DFT results

r2SCAN+rVV10 run on ordered Mg₀.₁₂₅Cd₀.₈₇₅Te (F4̄3m) finished: E above hull = 1 meV per atom, cohesive energy Ec = 2.53 eV/atom, crystallographic density Dx = 5.52 g/cm³, formation energy with SOC = -0.572 eV/atom